Task: estimate the DFT (PBEsol) result for the FePt2Au(110) surface [P4/mmm] (3.9 Å film).
Answer: specific surface energy 2.1 J/m²

Q: What does PET-OMat-S (machine-learned potential) give for the Zr3Ni4Si2(10-10) surface [P-62m] (10.9 Å film)?
A: The specific surface energy is 2.0 J/m².